| compound | symmetry | theory | remark | magnetic moment [Bohr magnetons per atom] |
|---|---|---|---|---|
| Ca7Nb2O12 | R32 | MS2 | - | 0.00 |
| triclinic Na3CuAl4O8 | P1 | r²SCAN | - | 0.00 |
| hexagonal Ir15In3Sn4B8 | P-62m | r²SCAN | - | 0.00 |
| Li4RhTa7O22 | C2 | r2SCANh | - | 0.00 |
| trigonal barium metaniobate (BaNb2O6) | P-31m | r²SCAN | - | 0.00 |
| hexagonal tantalum digermanide (TaGe2) | P6222 | r²SCAN | - | 0.00 |
| orthorhombic BaSrSmAgO5 | Pmc21 | r²SCAN | 4f moments left out | 0.00 |
| Zn12TiS13 | R3 | HSE | the magnetic order is undecided | 0.08 |
| monoclinic Ag8AuTa7F48 | C2/m | r²SCAN | - | 0.00 |
| cubic ZrPd3 | Pm-3m | GGA-PBEsol | - | 0.00 |
| monoclinic HfNb8WC8H2 | Cm | r²SCAN | - | 0.00 |
| Ba24MgZr5O36 | P-1 | r2SCAN0 | the magnetic order is undecided | 0.03 |
| tetragonal Ag4MoO5 | I-4 | r2SCAN+U | - | 0.00 |
| orthorhombic Fe5Rh4Al | Amm2 | r²SCAN | - | 1.84 |
| cubic dysprosium orthogallate (DyGaO3) | Ia-3 | r²SCAN | 4f moments left out | 0.00 |
| LaNi2Zn3 | P6/mmm | r²SCAN | - | 0.00 |